formula & system & functional & effective coordination number (ECN) of H & mean H bond length [Å] \\
\hline
cation–anion codoped Pca2₁ HfO$_2$ (La on 3.12% of cation sites, H on 1.56% of anion sites) & stress-free, one quasi-random Hf31LaO63H cell & r2SCAN+rVV10 & 2.8 & 2.079 \\